Relaxed structures from a DFT study of WC (P-6m2); WC-type structure, under a constant hydrostatic tension of 2 GPa, in tension along [0001]

They can include metastable forms, forms that only their symmetry keeps from distorting, and reference structures, such as a clean host or a free molecule. Many lattices were held, and may come from another functional.

The crystal (WC), relaxed in r2SCAN with its tensile strain held at 1% and its other strains free, under a hydrostatic tension of 2 GPa:
{"group": "P-6m2", "cell": {"a": 2.912, "c": 2.868}, "sites": [["C", "1d", "1/3", "2/3", 0.5], ["W", "1a", 0, 0, 0]]}

The crystal (WC), relaxed in r2SCAN with its tensile strain held at 2.5% and its other strains free, under a hydrostatic tension of 2 GPa:
{"group": "P-6m2", "cell": {"a": 2.905, "c": 2.911}, "sites": [["C", "1d", "1/3", "2/3", 0.5], ["W", "1a", 0, 0, 0]]}

The crystal (WC), relaxed in r2SCAN with its tensile strain held at 5% and its other strains free, under a hydrostatic tension of 2 GPa:
{"group": "P-6m2", "cell": {"a": 2.895, "c": 2.982}, "sites": [["C", "1d", "1/3", "2/3", 0.5], ["W", "1a", 0, 0, 0]]}

The crystal (WC), relaxed in r2SCAN with its tensile strain held at 7.5% and its other strains free, under a hydrostatic tension of 2 GPa:
{"group": "P-6m2", "cell": {"a": 2.884, "c": 3.053}, "sites": [["C", "1d", "1/3", "2/3", 0.5], ["W", "1a", 0, 0, 0]]}

The crystal (WC), relaxed in r2SCAN with its tensile strain held at 10% and its other strains free, under a hydrostatic tension of 2 GPa:
{"group": "P-6m2", "cell": {"a": 2.874, "c": 3.124}, "sites": [["C", "1d", "1/3", "2/3", 0.5], ["W", "1a", 0, 0, 0]]}

The crystal (WC), relaxed in r2SCAN with its tensile strain held at 12.5% and its other strains free, under a hydrostatic tension of 2 GPa:
{"group": "P-6m2", "cell": {"a": 2.866, "c": 3.195}, "sites": [["C", "1d", "1/3", "2/3", 0.5], ["W", "1a", 0, 0, 0]]}

The crystal (WC), relaxed in r2SCAN with its tensile strain held at 15% and its other strains free, under a hydrostatic tension of 2 GPa:
{"group": "P-6m2", "cell": {"a": 2.857, "c": 3.266}, "sites": [["C", "1d", "1/3", "2/3", 0.5], ["W", "1a", 0, 0, 0]]}

The crystal (WC), relaxed in r2SCAN with its tensile strain held at 17.5% and its other strains free, under a hydrostatic tension of 2 GPa:
{"group": "P-6m2", "cell": {"a": 2.85, "c": 3.337}, "sites": [["C", "1d", "1/3", "2/3", 0.5], ["W", "1a", 0, 0, 0]]}

The crystal (WC), relaxed in r2SCAN with its tensile strain held at 20% and its other strains free, under a hydrostatic tension of 2 GPa:
{"group": "P-6m2", "cell": {"a": 2.841, "c": 3.408}, "sites": [["C", "1d", "1/3", "2/3", 0.5], ["W", "1a", 0, 0, 0]]}

The crystal (WC), relaxed in r2SCAN with its tensile strain held at 22.5% and its other strains free, under a hydrostatic tension of 2 GPa:
{"group": "P-6m2", "cell": {"a": 2.83, "c": 3.479}, "sites": [["C", "1d", "1/3", "2/3", 0.5], ["W", "1a", 0, 0, 0]]}

The crystal (WC), relaxed in r2SCAN with its tensile strain held at 25% and its other strains free, under a hydrostatic tension of 2 GPa:
{"group": "P-6m2", "cell": {"a": 2.817, "c": 3.55}, "sites": [["C", "1d", "1/3", "2/3", 0.5], ["W", "1a", 0, 0, 0]]}

The crystal (WC), relaxed in r2SCAN with its tensile strain held at 30% and its other strains free, under a hydrostatic tension of 2 GPa:
{"group": "P-6m2", "cell": {"a": 2.794, "c": 3.691}, "sites": [["C", "1d", "1/3", "2/3", 0.5], ["W", "1a", 0, 0, 0]]}

The crystal (WC), relaxed in r2SCAN with its tensile strain held at 32.5% and its other strains free, under a hydrostatic tension of 2 GPa:
{"group": "P-6m2", "cell": {"a": 2.784, "c": 3.762}, "sites": [["C", "1d", "1/3", "2/3", 0.5], ["W", "1a", 0, 0, 0]]}

The crystal (WC), relaxed in r2SCAN with its tensile strain held at 35% and its other strains free, under a hydrostatic tension of 2 GPa:
{"group": "P-6m2", "cell": {"a": 2.771, "c": 3.833}, "sites": [["C", "1d", "1/3", "2/3", 0.5], ["W", "1a", 0, 0, 0]]}

The crystal (WC), relaxed in r2SCAN with its tensile strain held at 27.5% and its other strains free, under a hydrostatic tension of 2 GPa:
{"group": "P-6m2", "cell": {"a": 2.806, "c": 3.62}, "sites": [["C", "1d", "1/3", "2/3", 0.5], ["W", "1a", 0, 0, 0]]}

The crystal (WC), relaxed in PBEsol with its tensile strain held at 1% and its other strains free, under a hydrostatic tension of 2 GPa:
{"group": "P-6m2", "cell": {"a": 2.899, "c": 2.86}, "sites": [["C", "1d", "1/3", "2/3", 0.5], ["W", "1a", 0, 0, 0]]}

The crystal (WC), relaxed in PBEsol with its tensile strain held at 2.5% and its other strains free, under a hydrostatic tension of 2 GPa:
{"group": "P-6m2", "cell": {"a": 2.891, "c": 2.902}, "sites": [["C", "1d", "1/3", "2/3", 0.5], ["W", "1a", 0, 0, 0]]}

The crystal (WC), relaxed in PBEsol with its tensile strain held at 5% and its other strains free, under a hydrostatic tension of 2 GPa:
{"group": "P-6m2", "cell": {"a": 2.88, "c": 2.973}, "sites": [["C", "1d", "1/3", "2/3", 0.5], ["W", "1a", 0, 0, 0]]}

The crystal (WC), relaxed in PBEsol with its tensile strain held at 7.5% and its other strains free, under a hydrostatic tension of 2 GPa:
{"group": "P-6m2", "cell": {"a": 2.869, "c": 3.044}, "sites": [["C", "1d", "1/3", "2/3", 0.5], ["W", "1a", 0, 0, 0]]}

The crystal (WC), relaxed in PBEsol with its tensile strain held at 10% and its other strains free, under a hydrostatic tension of 2 GPa:
{"group": "P-6m2", "cell": {"a": 2.858, "c": 3.115}, "sites": [["C", "1d", "1/3", "2/3", 0.5], ["W", "1a", 0, 0, 0]]}

The crystal (WC), relaxed in PBEsol with its tensile strain held at 12.5% and its other strains free, under a hydrostatic tension of 2 GPa:
{"group": "P-6m2", "cell": {"a": 2.849, "c": 3.186}, "sites": [["C", "1d", "1/3", "2/3", 0.5], ["W", "1a", 0, 0, 0]]}

The crystal (WC), relaxed in PBEsol with its tensile strain held at 15% and its other strains free, under a hydrostatic tension of 2 GPa:
{"group": "P-6m2", "cell": {"a": 2.84, "c": 3.256}, "sites": [["C", "1d", "1/3", "2/3", 0.5], ["W", "1a", 0, 0, 0]]}

The crystal (WC), relaxed in PBEsol with its tensile strain held at 17.5% and its other strains free, under a hydrostatic tension of 2 GPa:
{"group": "P-6m2", "cell": {"a": 2.831, "c": 3.327}, "sites": [["C", "1d", "1/3", "2/3", 0.5], ["W", "1a", 0, 0, 0]]}

The crystal (WC), relaxed in PBEsol with its tensile strain held at 20% and its other strains free, under a hydrostatic tension of 2 GPa:
{"group": "P-6m2", "cell": {"a": 2.821, "c": 3.398}, "sites": [["C", "1d", "1/3", "2/3", 0.5], ["W", "1a", 0, 0, 0]]}

The crystal (WC), relaxed in PBEsol with its tensile strain held at 22.5% and its other strains free, under a hydrostatic tension of 2 GPa:
{"group": "P-6m2", "cell": {"a": 2.809, "c": 3.469}, "sites": [["C", "1d", "1/3", "2/3", 0.5], ["W", "1a", 0, 0, 0]]}

The crystal (WC), relaxed in PBEsol with its tensile strain held at 25% and its other strains free, under a hydrostatic tension of 2 GPa:
{"group": "P-6m2", "cell": {"a": 2.795, "c": 3.54}, "sites": [["C", "1d", "1/3", "2/3", 0.5], ["W", "1a", 0, 0, 0]]}

The crystal (WC), relaxed in PBEsol with its tensile strain held at 30% and its other strains free, under a hydrostatic tension of 2 GPa:
{"group": "P-6m2", "cell": {"a": 2.774, "c": 3.681}, "sites": [["C", "1d", "1/3", "2/3", 0.5], ["W", "1a", 0, 0, 0]]}

The crystal (WC), relaxed in PBEsol with its tensile strain held at 32.5% and its other strains free, under a hydrostatic tension of 2 GPa:
{"group": "P-6m2", "cell": {"a": 2.763, "c": 3.752}, "sites": [["C", "1d", "1/3", "2/3", 0.5], ["W", "1a", 0, 0, 0]]}

The crystal (WC), relaxed in PBEsol with its tensile strain held at 35% and its other strains free, under a hydrostatic tension of 2 GPa:
{"group": "P-6m2", "cell": {"a": 2.75, "c": 3.823}, "sites": [["C", "1d", "1/3", "2/3", 0.5], ["W", "1a", 0, 0, 0]]}

The crystal (WC), relaxed in PBEsol with its tensile strain held at 27.5% and its other strains free, under a hydrostatic tension of 2 GPa:
{"group": "P-6m2", "cell": {"a": 2.785, "c": 3.61}, "sites": [["C", "1d", "1/3", "2/3", 0.5], ["W", "1a", 0, 0, 0]]}

The crystal (WC), relaxed in RPBE with its tensile strain held at 1% and its other strains free, under a hydrostatic tension of 2 GPa:
{"group": "P-6m2", "cell": {"a": 2.934, "c": 2.89}, "sites": [["C", "1d", "1/3", "2/3", 0.5], ["W", "1a", 0, 0, 0]]}

The crystal (WC), relaxed in RPBE with its tensile strain held at 2.5% and its other strains free, under a hydrostatic tension of 2 GPa:
{"group": "P-6m2", "cell": {"a": 2.927, "c": 2.933}, "sites": [["C", "1d", "1/3", "2/3", 0.5], ["W", "1a", 0, 0, 0]]}

The crystal (WC), relaxed in RPBE with its tensile strain held at 5% and its other strains free, under a hydrostatic tension of 2 GPa:
{"group": "P-6m2", "cell": {"a": 2.916, "c": 3.004}, "sites": [["C", "1d", "1/3", "2/3", 0.5], ["W", "1a", 0, 0, 0]]}

The crystal (WC), relaxed in RPBE with its tensile strain held at 7.5% and its other strains free, under a hydrostatic tension of 2 GPa:
{"group": "P-6m2", "cell": {"a": 2.906, "c": 3.076}, "sites": [["C", "1d", "1/3", "2/3", 0.5], ["W", "1a", 0, 0, 0]]}

The crystal (WC), relaxed in RPBE with its tensile strain held at 10% and its other strains free, under a hydrostatic tension of 2 GPa:
{"group": "P-6m2", "cell": {"a": 2.896, "c": 3.148}, "sites": [["C", "1d", "1/3", "2/3", 0.5], ["W", "1a", 0, 0, 0]]}

The crystal (WC), relaxed in RPBE with its tensile strain held at 12.5% and its other strains free, under a hydrostatic tension of 2 GPa:
{"group": "P-6m2", "cell": {"a": 2.887, "c": 3.219}, "sites": [["C", "1d", "1/3", "2/3", 0.5], ["W", "1a", 0, 0, 0]]}

The crystal (WC), relaxed in RPBE with its tensile strain held at 15% and its other strains free, under a hydrostatic tension of 2 GPa:
{"group": "P-6m2", "cell": {"a": 2.879, "c": 3.291}, "sites": [["C", "1d", "1/3", "2/3", 0.5], ["W", "1a", 0, 0, 0]]}

The crystal (WC), relaxed in RPBE with its tensile strain held at 17.5% and its other strains free, under a hydrostatic tension of 2 GPa:
{"group": "P-6m2", "cell": {"a": 2.871, "c": 3.362}, "sites": [["C", "1d", "1/3", "2/3", 0.5], ["W", "1a", 0, 0, 0]]}

The crystal (WC), relaxed in RPBE with its tensile strain held at 20% and its other strains free, under a hydrostatic tension of 2 GPa:
{"group": "P-6m2", "cell": {"a": 2.863, "c": 3.434}, "sites": [["C", "1d", "1/3", "2/3", 0.5], ["W", "1a", 0, 0, 0]]}

The crystal (WC), relaxed in RPBE with its tensile strain held at 22.5% and its other strains free, under a hydrostatic tension of 2 GPa:
{"group": "P-6m2", "cell": {"a": 2.851, "c": 3.505}, "sites": [["C", "1d", "1/3", "2/3", 0.5], ["W", "1a", 0, 0, 0]]}

The crystal (WC), relaxed in RPBE with its tensile strain held at 25% and its other strains free, under a hydrostatic tension of 2 GPa:
{"group": "P-6m2", "cell": {"a": 2.839, "c": 3.577}, "sites": [["C", "1d", "1/3", "2/3", 0.5], ["W", "1a", 0, 0, 0]]}

The crystal (WC), relaxed in RPBE with its tensile strain held at 30% and its other strains free, under a hydrostatic tension of 2 GPa:
{"group": "P-6m2", "cell": {"a": 2.818, "c": 3.72}, "sites": [["C", "1d", "1/3", "2/3", 0.5], ["W", "1a", 0, 0, 0]]}

The crystal (WC), relaxed in RPBE with its tensile strain held at 32.5% and its other strains free, under a hydrostatic tension of 2 GPa:
{"group": "P-6m2", "cell": {"a": 2.808, "c": 3.791}, "sites": [["C", "1d", "1/3", "2/3", 0.5], ["W", "1a", 0, 0, 0]]}

The crystal (WC), relaxed in RPBE with its tensile strain held at 35% and its other strains free, under a hydrostatic tension of 2 GPa:
{"group": "P-6m2", "cell": {"a": 2.795, "c": 3.863}, "sites": [["C", "1d", "1/3", "2/3", 0.5], ["W", "1a", 0, 0, 0]]}

The crystal (WC), relaxed in RPBE with its tensile strain held at 27.5% and its other strains free, under a hydrostatic tension of 2 GPa:
{"group": "P-6m2", "cell": {"a": 2.829, "c": 3.648}, "sites": [["C", "1d", "1/3", "2/3", 0.5], ["W", "1a", 0, 0, 0]]}
